| formula | symmetry | theory | result |
|---|---|---|---|
| CoNi2 | C2/m | r²SCAN | volume 10.6 Å³ per atom |
| CuMg(SO4)2 | P21/c | r²SCAN+U | field gradient Vzz (Cu) -16.5 ×10²¹ V/m²; field gradient's asymmetry (Cu) 0.06; quadrupole coupling size (Cu) 87.8 MHz; highest NQR line (Cu) 43.9 MHz; field gradient Vzz (Mg) -1.03 ×10²¹ V/m²; field gradient's asymmetry (Mg) 0.80 |
| Ba2Au | P-3m1 | r²SCAN+rVV10 | field gradient Vzz (Ba) 0.10 ×10²¹ V/m²; field gradient's asymmetry (Ba) 0.00; quadrupole coupling size (Ba) 0.578 MHz; highest NQR line (Ba) 0.289 MHz |
| RbKAuI | R3m | r²SCAN+rVV10 | formation energy -0.89 eV per atom |
| CaAuInAl | Amm2 | r²SCAN | quadrupole coupling size (Al) 6.29 MHz; highest NQR line (Al) 1.81 MHz |
| C24H20N2O12 | P-1 | r²SCAN + spin-orbit coupling | valence spin splitting 0.00 meV; valence spin splitting coefficient α 0.00 eV Å; conduction spin splitting 0.00 meV; conduction spin splitting coefficient α 0.00 eV Å |
| ordered PdSn0.5Ge0.5 | Pmc21 | r²SCAN | volume 17.9 Å³ per atom |
| Cu3MoO3F3 | R3 | r²SCAN | distance to the next valence band 0.00 eV |